CsDyGe4Rh4 [P4/mmm] by DFT (r2SCAN) => theoretical density 7.78 g/cm3, E_hull (compound itself excluded from the hull) 21 meV/atom, density of states at the Fermi level 0.41 per eV per atom
MoSi7Se8S8 [P1] by r²SCAN+rVV10 => theoretical density 3.22 g/cm3, E_hull (compound itself excluded from the hull) 103 meV/atom, cohesive energy E_c 4.13 eV/atom
Ag2Ni2Pt3 [I4/mmm] by DFT (r2SCAN) => theoretical density 14.98 g/cm3, E_hull (compound itself excluded from the hull) 18 meV/atom, cohesive energy E_c 4.67 eV/atom, density of states at the Fermi level 0.76 per eV per atom
double perovskite strontium aluminum tantalate [Fm-3m] by DFT (r2SCAN) => theoretical density 6.74 g/cm3, E_hull (compound itself excluded from the hull) -55 meV/atom, cohesive energy E_c 6.57 eV/atom
KRbSi2 [P-42c] by DFT (r2SCAN) => theoretical density 2.26 g/cm3, E_hull (compound itself excluded from the hull) 1 meV/atom, cohesive energy E_c 2.87 eV/atom
Al2BeC2 [R3m] by DFT (r2SCAN) => theoretical density 2.86 g/cm3, E_hull (compound itself excluded from the hull) 48 meV/atom, cohesive energy E_c 5.44 eV/atom
Ca2MoTc2O12 [C2/c] by DFT (r2SCAN) => theoretical density 3.87 g/cm3, E_hull (compound itself excluded from the hull) 26 meV/atom, cohesive energy E_c 5.52 eV/atom
AlScZr2 [I4/mmm] by DFT (r2SCAN) => theoretical density 4.99 g/cm3, E_hull (compound itself excluded from the hull) 44 meV/atom, cohesive energy E_c 5.01 eV/atom, density of states at the Fermi level 0.84 per eV per atom
FeSb2Se4 [C2/m] by r²SCAN+rVV10 => theoretical density 5.76 g/cm3, E_hull (compound itself excluded from the hull) 39 meV/atom, cohesive energy E_c 3.32 eV/atom
Ti2VO6 [P42/mnm] by r²SCAN+U+rVV10 => theoretical density 4.40 g/cm3, E_hull (compound itself excluded from the hull) 19 meV/atom
Bi3O11Pd3 [Pn-3] by DFT (r2SCAN) => theoretical density 9.16 g/cm3, E_hull (compound itself excluded from the hull) -38 meV/atom, cohesive energy E_c 3.85 eV/atom, density of states at the Fermi level 0.16 per eV per atom
CsMgTbTe3 [Cmcm] by r²SCAN+rVV10 => theoretical density 5.19 g/cm3, E_hull (compound itself excluded from the hull) -10 meV/atom
HgMnO6Te [P312] by DFT (r2SCAN) => theoretical density 7.19 g/cm3
Li2N8Sc2Zr5 [P3m1] by DFT (PBEsol) => theoretical density 5.91 g/cm3, E_hull (compound itself excluded from the hull) 29 meV/atom, density of states at the Fermi level 0.18 per eV per atom
BaGa2Li2N4Sr [P2_1] by DFT (r2SCAN) => theoretical density 5.12 g/cm3, E_hull (compound itself excluded from the hull) 43 meV/atom, cohesive energy E_c 3.86 eV/atom
metallic silver (Ag) [Cm], nonmagnetic calculation by r²SCAN+rVV10 => theoretical density 10.19 g/cm3, cohesive energy E_c 3.11 eV/atom, density of states at the Fermi level 0.241 per eV per atom [experimental value: Ag (Fm-3m): cohesive energy = 284 kJ/mol; Ag (cubic, Fm-3m): density = 10.49 g/cm³]
GaN16Si8TiW3 [P-6m2] by DFT (r2SCAN) => theoretical density 5.37 g/cm3, E_hull (compound itself excluded from the hull) 114 meV/atom, cohesive energy E_c 6.06 eV/atom, density of states at the Fermi level 0.14 per eV per atom
NiPtSi [P-62m] by DFT (r2SCAN) => theoretical density 12.39 g/cm3, E_hull (compound itself excluded from the hull) 32 meV/atom, cohesive energy E_c 5.62 eV/atom, density of states at the Fermi level 0.23 per eV per atom
S2TbTl [P6_3/mmc] by r²SCAN+rVV10 => theoretical density 6.86 g/cm3
Ga9Ge2BiAs6 [Imm2] by DFT (r2SCAN) => theoretical density 5.56 g/cm3, E_hull (compound itself excluded from the hull) 59 meV/atom, cohesive energy E_c 3.18 eV/atom, density of states at the Fermi level 0.19 per eV per atom
LaNa2NbO5 [P4/nmm] by DFT (r2SCAN) => theoretical density 4.37 g/cm3, E_hull (compound itself excluded from the hull) 54 meV/atom, cohesive energy E_c 5.82 eV/atom
Al3ScTe6 [P-31c] by r²SCAN+rVV10 => theoretical density 3.83 g/cm3, E_hull (compound itself excluded from the hull) 21 meV/atom, cohesive energy E_c 3.78 eV/atom
Ni2ScSi3 [I4/mmm] by DFT (r2SCAN) => theoretical density 4.39 g/cm3, E_hull (compound itself excluded from the hull) 296 meV/atom, cohesive energy E_c 4.94 eV/atom, density of states at the Fermi level 0.61 per eV per atom
TiTa5C2N [Cm] by DFT (r2SCAN) => theoretical density 13.55 g/cm3, E_hull (compound itself excluded from the hull) 47 meV/atom, cohesive energy E_c 8.02 eV/atom, density of states at the Fermi level 0.23 per eV per atom
Ag3Pt4V [R-3m] by DFT (r2SCAN) => theoretical density 15.19 g/cm3, E_hull (compound itself excluded from the hull) 111 meV/atom, cohesive energy E_c 4.67 eV/atom, density of states at the Fermi level 0.58 per eV per atom
Au2HfNa [P4/nmm] by DFT (r2SCAN) => theoretical density 11.59 g/cm3, E_hull (compound itself excluded from the hull) 162 meV/atom, cohesive energy E_c 3.90 eV/atom, density of states at the Fermi level 0.46 per eV per atom
Al12Cd4PbS21 [Fmm2] by r²SCAN+rVV10 => theoretical density 3.21 g/cm3, cohesive energy E_c 4.21 eV/atom
Ge16Hf6ScTa [P1] by DFT (r2SCAN) => theoretical density 9.64 g/cm3, E_hull (compound itself excluded from the hull) 30 meV/atom, cohesive energy E_c 5.12 eV/atom, density of states at the Fermi level 0.27 per eV per atom
AlCuMg3Te5 [P1] by r²SCAN+rVV10 => theoretical density 4.33 g/cm3, E_hull (compound itself excluded from the hull) 25 meV/atom, cohesive energy E_c 3.34 eV/atom
Ge2Ru2Sr [I4/mmm] by DFT (r2SCAN) => theoretical density 7.49 g/cm3, E_hull (compound itself excluded from the hull) -101 meV/atom, cohesive energy E_c 4.98 eV/atom, density of states at the Fermi level 0.36 per eV per atom
Al3FeTi2 [P6_3/mmc] by DFT (r2SCAN) => theoretical density 4.28 g/cm3, E_hull (compound itself excluded from the hull) 45 meV/atom, cohesive energy E_c 4.51 eV/atom, density of states at the Fermi level 0.70 per eV per atom
Mn5O12Te2 [P-1] by r²SCAN+U+rVV10 => theoretical density 4.93 g/cm3, E_hull (compound itself excluded from the hull) 66 meV/atom